Computed values

crystal, symmetry, system, functional, average outward displacement of the defect's nearest neighbors [Å], largest displacement of a host atom [Å]
SnGe₂SeTe₂, P3m1, "neutral Ge monovacancy (V_Ge) (next to 3 Se and 3 Te), 24-atom host supercell", rev-vdW-DF2, -0.008, 0.505
NbW2, I4/mmm, "neutral Nb vacancy, under -1.6% of biaxial strain in the (001) plane, 27-atom cell", DFT-PBE, -0.029, 0.034
ordered MgS₀.₅Se₀.₅, C2/m, "neutral Se monovacancy (V_Se), biaxial ε∥ = -2.4% in (112̄0) ({110} in cubic indices), 72 atoms/cell", DFT-PBEsol, -0.162, 0.190
GeSiO4, P-421m, "neutral Si vacancy, 24-atom cell", DFT-PBEsol, 0.097, 0.132
CuWTi, P3m1, "neutral Cu on the W site (Cu_W), 27-atom host supercell", DFT-PBE, 0.005, 0.143
Al₅Cu₂AgIr₂, Cm, "neutral Al monovacancy (V_Al) (next to 2 Ag, 2 Al, 3 Cu and 3 Ir), 30-atom host supercell", DFT-PBE, -0.018, 0.318
Ti2CN, R-3m, "neutral Ti vacancy, 28-atom cell", DFT-r2SCAN, 0.088, 0.108
SnZnCu₂S₂Se₂, Fmm2, "neutral S monovacancy (V_S), 32-atom host supercell", DFT-PBEsol, 0.322, 0.626
perovskite BaZrS3, Pnma, "neutral S vacancy (next to 1 Zr), 40-atom cell", DFT-r2SCAN, 0.267, 0.273
Ge₄SSe₂Te, R3m, "neutral Se on the Ge site (Se_Ge) (site 2 of 4), 32-atom host supercell", DFT-PBE, 0.143, 0.299
In₂Sc₂YN₅, Cm, "neutral Sc monovacancy (V_Sc) (site 2 of 2), 30-atom host supercell", DFT-PBEsol, 0.176, 0.228
Sc₃Y₂N₅, R3̄m, "neutral Sc on the Y site (Sc_Y), 30-atom host supercell", DFT-PBEsol, -0.067, 0.072